First-principles data

SiGeBi2Te6 (space group P31m, no. 157) by r²SCAN+D3(BJ) -> calculated density 6.296 g/cc, mean nearest-neighbour (NN) spacing 2.634 angstrom, lattice parameter a 7.323 angstrom, c-axis lattice parameter 7.294 angstrom, average distance between Si and its 4 nearest neighbours 2.474 angstrom, average distance between Ge and its 4 nearest neighbours 2.539 angstrom
Hf2VSe6 (space group R-3, no. 148) by r²SCAN+D3(BJ) -> calculated density 6.976 g/cc, mean nearest-neighbour (NN) spacing 2.572 angstrom, lattice parameter a 6.309 angstrom, c-axis lattice parameter 18.27 angstrom, average distance between Hf and its 6 nearest neighbours 2.642 angstrom